DFT results

| formula | case | method | γ_surf [J m⁻²] | observed |
|---|---|---|---|---|
| hcp Ag | (10-11) surface, 8.8 Å thick film | PET-OMAD-S (machine-learned potential) | 1.1 | Ag (Fm-3m): mean surface energy = 1.14 J/m² (crystal-vapor) |